As measured, unstrained SnO2 (rutile, P42/mnm) has a band gap of 3.7 eV (0 K). mBEEF gives cassiterite (tin dioxide) (-1% (110) biaxial strain) a calculated direct band gap of 1.882 eV.